Calculated properties

Q: What does HSE06 give for Sr<sub>2</sub>AgO<sub>2</sub>F [R-3m]?
A: The calculated energy gap is 3.87 eV.

Task: estimate the r2SCAN result for TaRh<sub>2</sub> [Pnma].
Answer: mean atoms-in-molecules (AIM) basin volume for Ta 12.4 Å3 and mean atoms-in-molecules (AIM) basin volume for Rh 16.5 Å3

Task: estimate the r2SCAN result for Mn<sub>2</sub>Pd<sub>4</sub>AlSn [R-3m].
Answer: width of the hyperbolic frequency range 0.00 eV and average imaginary part of the interband relative permittivity (800–2500 nm) 26

Task: estimate the r2SCAN result for Sr<sub>4</sub>YMg<sub>5</sub> [P4/mmm].
Answer: bulk modulus B<sub>0</sub> 24 GPa

Task: estimate the r2SCAN result for Sr<sub>2</sub>AgGaN [P2<sub>1</sub>/m].
Answer: ρλ along the worst axis 65.2 ×10⁻¹⁶ Ω m²

Task: estimate the r2SCAN+U+rVV10 result for CsBiFeCl<sub>6</sub> [C2].
Answer: barycentre of the filled part of the Fe 3d band referenced to the valence band edge E<sub>v</sub> -3.58 eV, chlorine 3p occupation number per atom 5.6 and barycentre of the filled part of the Cl 3p band referenced to the valence band edge E<sub>v</sub> -2.54 eV

Q: What does GW (G0W0@HSE06) give for Y2Ru2O7 [Fd-3m]?
A: The calculated energy gap is 1.70 eV.

Q: What does r2SCAN give for Rb2Th(BO3)2 [R-3m]?
A: The mean atoms-in-molecules (AIM) basin volume for Rb is 24.1 Å3, the mean atoms-in-molecules (AIM) basin volume for Th is 18.3 Å3, the mean atoms-in-molecules (AIM) basin volume for B is 1.7 Å3 and the mean atoms-in-molecules (AIM) basin volume for O is 17.0 Å3.

Q: What does r2SCAN give for CaMgAg<sub>4</sub> [C2/m]?
A: The size of the Mg NMR quadrupolar coupling C<sub>Q</sub> is 1.67 MHz and the position of the highest-frequency peak in the magnesium NQR spectrum is 0.444 MHz.

Q: What does r2SCAN give for HfZrNi [Cm]?
A: The real permittivity ε′ at 633 nm is -2.8 and the imaginary dielectric function ε<sub>2</sub>(633 nm) is 25.

Task: estimate the r2SCAN+U result for InU<sub>3</sub>O<sub>10</sub> [P-1].
Answer: magnetic moment per atom 0.00 Bohr magnetons per atom

Q: What does r2SCAN give for Sr4InAl3 [Pmm2]?
A: The electronic density of states at the Fermi level N(E<sub>F</sub>) is 0.75 per eV per atom.